Calculated properties

Within SCAN0, MgHfN2 in I41/amd, No. 141 is found to have a computed minimum direct energy gap of 2.727 eV.
Within RS-DDH, Ga2AlPAs2 in P3m1, No. 156 is found to have a computed minimum direct energy gap of 1.731 eV.